Calculated properties

Crystal & System & Theory & Remark & Result \\
\hline
reaction Rh(EtCp)(cod)* → Rh(cyclo[C(CHCH3)CHCHCHCH])(cod)* + H* on Rh(111) & cod: 1,5-cyclooctadiene & harmonic transition-state theory on optB88-vdW//rev-vdW-DF2 & the same calculation in rev-vdW-DF2 missed its lab check on barriers & log10 k$_{f}$(200 °C) in s⁻¹ 8.8; log10 k$_{f}$(300 °C) in s⁻¹ 9.5; log10 k$_{f}$(400 °C) in s⁻¹ 10.0; log10 of the site-normalized backward rate constant in s⁻¹ at unit coverages, 300 °C -5.9; log10 of the reaction probability per gas-surface collision at 300 °C 0.0 \\
the reaction AlH(CH3)Br* → AlHBr* + CH3* on Al-terminated Al3Ti(110) & - & harmonic transition-state theory on optB88-vdW//rev-vdW-DF2 & the same calculation in rev-vdW-DF2 missed its lab check on barriers; the saddle is mainly another motion than the bond's breaking & log10 k$_{f}$(200 °C) in s⁻¹ 6.9; log10 k$_{f}$(300 °C) in s⁻¹ 7.8; log10 k$_{f}$(400 °C) in s⁻¹ 8.5; log10 of the site-normalized backward rate constant in s⁻¹ at unit coverages, 300 °C 11.1; log10 of the reaction probability per gas-surface collision at 300 °C 0.0 \\
CHCHCHC(CH)CHC* + O* -> CCHCHC(CH)CHC* + OH* on Ru (0001) & - & harmonic transition-state theory on r2SCAN+rVV10//rev-vdW-DF2 & the same calculation in rev-vdW-DF2 missed its lab check on barriers & log10 of the forward rate coefficient in s⁻¹ per surface site at 200 °C, for unit coverages of the reactants -3.4; log10 of the forward rate coefficient in s⁻¹ per surface site at 300 °C, for unit coverages of the reactants -0.4; log10 of the forward rate coefficient in s⁻¹ per surface site at 400 °C, for unit coverages of the reactants 1.6; log10 of the site-normalized backward rate constant in s⁻¹ at unit coverages, 300 °C 2.9 \\
dissociation step *CHCCHCC → *CHCCH + *C2 on the (110) facet of Mo & - & harmonic transition-state theory on rev-vdW-DF2 & this method missed its lab check on barriers; the barrier may be too low, as DFT didn't follow the whole path & log10 k$_{f}$(200 °C) in s⁻¹ 3.7; log10 k$_{f}$(300 °C) in s⁻¹ 5.3; log10 k$_{f}$(400 °C) in s⁻¹ 6.5; log10 of the site-normalized backward rate constant in s⁻¹ at unit coverages, 300 °C 0.9 \\
C$_{2}$H$_{5}$* + O* -> C$_{2}$H$_{4}$* + OH* on Ni (111) & - & harmonic transition-state theory on RPBE//rev-vdW-DF2 & - & log10 of the forward rate coefficient in s⁻¹ per surface site at 200 °C, for unit coverages of the reactants 2.3; log10 of the forward rate coefficient in s⁻¹ per surface site at 300 °C, for unit coverages of the reactants 4.2; log10 of the forward rate coefficient in s⁻¹ per surface site at 400 °C, for unit coverages of the reactants 5.5; log10 of the site-normalized backward rate constant in s⁻¹ at unit coverages, 300 °C 4.2 \\
C$_{2}$H$_{5}$(a) → CH$_{3}$(a) + CH$_{2}$(a), IrAl(110), Al/Ir termination & - & harmonic transition-state theory on RPBE//rev-vdW-DF2 & - & log10 k$_{f}$(200 °C) in s⁻¹ -5.1; log10 k$_{f}$(300 °C) in s⁻¹ -2.0; log10 k$_{f}$(400 °C) in s⁻¹ 0.1; log10 of the site-normalized backward rate constant in s⁻¹ at unit coverages, 300 °C 1.1 \\
reaction Ta(N(CH3)2)4(NH3)* → Ta(N(CH3)2)4* + NH3* on N-terminated ε-TaN(10-11) & - & harmonic transition-state theory on optB88-vdW//rev-vdW-DF2 & the same calculation in rev-vdW-DF2 missed its lab check on barriers & log10 k$_{f}$(200 °C) in s⁻¹ 8.8; log10 k$_{f}$(300 °C) in s⁻¹ 9.7; log10 k$_{f}$(400 °C) in s⁻¹ 10.2; log10 of the site-normalized backward rate constant in s⁻¹ at unit coverages, 300 °C -5.9 \\
the reaction Cu(hfac)* → Cu* + hfac* on Al-terminated θ-CuAl2(001) & hfac: hexafluoroacetylacetonate & harmonic transition-state theory on optB88-vdW//rev-vdW-DF2 & the same calculation in rev-vdW-DF2 missed its lab check on barriers; the surface itself rearranges; an earlier saddle may be higher & log10 k$_{f}$(200 °C) in s⁻¹ 10.2; log10 k$_{f}$(300 °C) in s⁻¹ 10.5; log10 k$_{f}$(400 °C) in s⁻¹ 10.7; log10 of the site-normalized backward rate constant in s⁻¹ at unit coverages, 300 °C 7.4 \\